Calculated properties

tetragonal MnSnNi$_6$ in P4/mmm, no. 123, SL with (m, n) = (1, 1) by MS-PBEl => density of states within about 0.4 eV of the Fermi level 0.611 states/eV per atom, spin polarisation near the Fermi level -20.38 %, largest spin moment on one atom 3.487 μB
Co3Ga in I4/mmm by MS-PBEl => density of states within about 0.4 eV of the Fermi level 0.564 states/eV per atom, spin polarisation near the Fermi level -35.82 %, largest spin moment on one atom 1.563 μB
trigonal Ti$_4$Ga$_2$GeC in P-3m1, no. 164, SL with (m, n) = (1, 1) by PBEsol => density of states within about 0.4 eV of the Fermi level 0.667 states/eV per atom
hexagonal TaNbB$_4$ in P6/mmm, no. 191, SL with (m, n) = (1, 1) by r2SCAN+SOC => density of states within about 0.4 eV of the Fermi level 0.317 states/eV per atom
orthorhombic TiNiPt$_2$AlGa in Pmm2, no. 25, SL with (m, n) = (1, 1) by PBEsol => density of states within about 0.4 eV of the Fermi level 0.669 states/eV per atom
hexagonal YLu in P-6m2, no. 187, SL with (m, n) = (1, 1) by HSE06 => density of states within about 0.4 eV of the Fermi level 1.380 states/eV per atom
trigonal Pt$_2$Ag in P-3m1, no. 164 by PBEsol => density of states within about 0.4 eV of the Fermi level 0.986 states/eV per atom, shear modulus (Hill average) 66.95 GPa, Young's modulus (Hill average) 182.7 GPa, elastic constant C11 374.4 GPa, elastic constant C12 171.4 GPa, elastic constant C13 155.3 GPa
tetragonal TiNi$_2$SiGe in I4mm, no. 107, SL with (m, n) = (1, 1) by r²SCAN => density of states within about 0.4 eV of the Fermi level 0.687 states/eV per atom
Nb3Co in Pm-3n by HSE06 => density of states within about 0.4 eV of the Fermi level 0.604 states/eV per atom
Rh2AlIn in P-3m1, 3 + 3 superlattice by PBEsol => density of states within about 0.4 eV of the Fermi level 0.417 states/eV per atom
tetragonal BaMgCoGa$_2$ in P4/mmm, no. 123 by r²SCAN => density of states within about 0.4 eV of the Fermi level 0.498 states/eV per atom, shear modulus (Hill average) 44.03 GPa, Young's modulus (Hill average) 107.0 GPa, elastic constant C11 164.8 GPa, elastic constant C12 16.34 GPa, elastic constant C13 14.01 GPa
tetragonal La$_2$Y$_2$Mg$_2$AlGa in P4mm, no. 99, SL with (m, n) = (1, 1) by HSE06 => density of states within about 0.4 eV of the Fermi level 0.537 states/eV per atom